Simulation summary

- a free-standing (111) film of 6 cation layers cut from monoclinic (P21/c) ZrO2, bare, doped with 1 Ge for Zr per 49 Å² cell, dopants in the outermost cation layer: r2SCAN+rVV10 (remark: this method missed its lab check; includes a lasting rearrangement of the host) ΔE_seg(Ge) relative to the middle of the film, < 0 if favorable -0.728 eV per Ge